Simulation summary

crystal; space group; case; functional; result
Hf3Zr2S4Se6; Cm; -; HSE06+D3; mean spacing of the layers 6.234 Å
PtSe2Br2; -; neutral Se-on-Br antisite in a sheet, 20-atom cell; GW (G₀W₀@r2SCAN); "calculated widest gap near the Fermi level 1.121 eV; calculated gap between filled and empty levels 1.121 eV"